With scalar-relativistic PBE0, we obtain for an isolated system of one neutral selenium atom and one neutral iridium atom (lowest electronic state found, head-on collision, by centre-of-mass energy) (remark: not checked against measurements; lacks spin-orbit coupling, which matters here) a closest-approach distance at 1 eV of 1.737 Å, a closest-approach distance at 3 eV of 1.682 Å, a closest-approach distance at 10 eV of 1.558 Å, a closest-approach distance at 30 eV of 1.384 Å and a closest-approach distance at 100 eV of 1.150 Å. With scalar-relativistic Hartree-Fock, we obtain for an isolated pair of neutral As and Cd atoms (lowest electronic state found, head-on collision, by centre-of-mass energy) (remark: not checked against measurements) a closest-approach distance at 1 eV of 2.286 Å, a closest-approach distance at 3 eV of 2.035 Å, a closest-approach distance at 10 eV of 1.710 Å, a closest-approach distance at 30 eV of 1.417 Å, a closest-approach distance at 100 eV of 1.130 Å and a closest-approach distance at 300 eV of 0.896 Å. With scalar-relativistic r2SCAN, we obtain for an isolated system of one neutral aluminum atom and one neutral germanium atom (lowest electronic state found, head-on collision, by centre-of-mass energy) (remark: not checked against measurements) a closest-approach distance at 1 eV of 1.782 Å, a closest-approach distance at 3 eV of 1.673 Å, a closest-approach distance at 10 eV of 1.460 Å, a closest-approach distance at 30 eV of 1.196 Å, a closest-approach distance at 100 eV of 0.904 Å and a closest-approach distance at 300 eV of 0.688 Å. Calculations on an isolated system of one neutral aluminum atom and one neutral phosphorus atom (lowest electronic state found, head-on collision, by centre-of-mass energy) with scalar-relativistic LDA (remark: not checked against measurements) yield a closest-approach distance at 1000 eV of 0.3899 Å and a closest-approach distance at 3000 eV of 0.2377 Å. With scalar-relativistic Hartree-Fock, we obtain for an isolated system of one neutral helium atom and one neutral ruthenium atom (lowest electronic state found, head-on collision, by centre-of-mass energy) (remark: not checked against measurements) a closest-approach distance at 1 eV of 1.813 Å, a closest-approach distance at 3 eV of 1.450 Å, a closest-approach distance at 10 eV of 1.131 Å, a closest-approach distance at 30 eV of 0.878 Å, a closest-approach distance at 100 eV of 0.629 Å and a closest-approach distance at 300 eV of 0.4426 Å. Calculations on an isolated system of one neutral aluminum atom and one neutral mercury atom (lowest electronic state found, head-on collision, by centre-of-mass energy) with scalar-relativistic r2SCAN (remark: not checked against measurements) yield a closest-approach distance at 1 eV of 2.064 Å, a closest-approach distance at 3 eV of 1.876 Å, a closest-approach distance at 10 eV of 1.609 Å, a closest-approach distance at 30 eV of 1.343 Å, a closest-approach distance at 100 eV of 1.059 Å and a closest-approach distance at 300 eV of 0.814 Å. With scalar-relativistic CCSD(T), we obtain for an isolated system of one neutral silicon atom and one neutral argon atom (lowest electronic state found, head-on collision, by centre-of-mass energy) (remark: not checked against measurements) a closest-approach distance at 1000 eV of 0.4274 Å and a closest-approach distance at 3000 eV of 0.262 Å. Calculations on an isolated system of one neutral neon atom and one neutral potassium atom (lowest electronic state found, head-on collision, by centre-of-mass energy) with scalar-relativistic PBE0 (remark: not checked against measurements) yield a closest-approach distance at 1 eV of 2.022 Å, a closest-approach distance at 3 eV of 1.751 Å, a closest-approach distance at 10 eV of 1.450 Å, a closest-approach distance at 30 eV of 1.147 Å, a closest-approach distance at 100 eV of 0.811 Å and a closest-approach distance at 300 eV of 0.592 Å. Calculations on an isolated pair of neutral Ar and Cs atoms (lowest electronic state found, head-on collision, by centre-of-mass energy) with scalar-relativistic MP2 (remark: not checked against measurements) yield a closest-approach distance at 1000 eV of 0.602 Å and a closest-approach distance at 3000 eV of 0.4082 Å. Calculations on an isolated pair of neutral F and Zn atoms (lowest electronic state found, head-on collision, by centre-of-mass energy) with scalar-relativistic MP2 (remark: not checked against measurements) yield a closest-approach distance at 1000 eV of 0.4032 Å and a closest-approach distance at 3000 eV of 0.2608 Å. Calculations on an isolated system of one neutral gallium atom and one neutral hafnium atom (lowest electronic state found, head-on collision, by centre-of-mass energy) with scalar-relativistic ωB97M-V (remark: not checked against measurements) yield a closest-approach distance at 300 eV of 0.877 Å, a closest-approach distance at 1000 eV of 0.657 Å and a closest-approach distance at 3000 eV of 0.481 Å. Calculations on an isolated system of one neutral carbon atom and one neutral scandium atom (lowest electronic state found, head-on collision, by centre-of-mass energy) with scalar-relativistic ωB97M-V (remark: not checked against measurements) yield a closest-approach distance at 1 eV of 1.317 Å, a closest-approach distance at 3 eV of 1.244 Å, a closest-approach distance at 10 eV of 1.096 Å, a closest-approach distance at 30 eV of 0.922 Å, a closest-approach distance at 100 eV of 0.717 Å and a closest-approach distance at 300 eV of 0.523 Å. With scalar-relativistic r2SCAN, we obtain for an isolated system of one neutral rubidium atom and one neutral rhodium atom (lowest electronic state found, head-on collision, by centre-of-mass energy) (remark: not checked against measurements) a closest-approach distance at 1000 eV of 0.659 Å and a closest-approach distance at 3000 eV of 0.469 Å. Calculations on an isolated pair of neutral O and Rb atoms (lowest electronic state found, head-on collision, by centre-of-mass energy) with scalar-relativistic LDA (remark: not checked against measurements) yield a closest-approach distance at 1000 eV of 0.4231 Å and a closest-approach distance at 3000 eV of 0.2742 Å. With scalar-relativistic PBE0, we obtain for an isolated pair of neutral O and Au atoms (lowest electronic state found, head-on collision, by centre-of-mass energy) (remark: not checked against measurements) a closest-approach distance at 1000 eV of 0.4939 Å and a closest-approach distance at 3000 eV of 0.3337 Å. Calculations on an isolated system of one neutral copper atom and one neutral cesium atom (lowest electronic state found, head-on collision, by centre-of-mass energy) with scalar-relativistic PBE0 (remark: not checked against measurements) yield a closest-approach distance at 1000 eV of 0.642 Å and a closest-approach distance at 3000 eV of 0.4586 Å.